DFT results

gas-phase reaction Sc(allyl)3 → Sc(allyl)2 + allyl
functional: PBE0-D3(BJ)
shortest Sc-C distance to the leaving ligand in the reactant: 2.397 Å
longest Sc-C distance to the leaving ligand in the reactant: 2.443 Å
total Wiberg-Mayer bond order to the leaving ligand: 0.85
Bader charge on the leaving ligand in the reactant: -0.61 e
electronic dissociation energy to unrelaxed fragments: 345 kJ/mol

gas-phase reaction Sc(MeCp)3 → Sc(MeCp)2 + MeCp
functional: PBE0-D3(BJ)
shortest Sc-C distance to the leaving ligand in the reactant: 2.497 Å
longest Sc-C distance to the leaving ligand in the reactant: 2.650 Å
total Wiberg-Mayer bond order to the leaving ligand: 0.96
Bader charge on the leaving ligand in the reactant: -0.61 e
electronic dissociation energy to unrelaxed fragments: 392 kJ/mol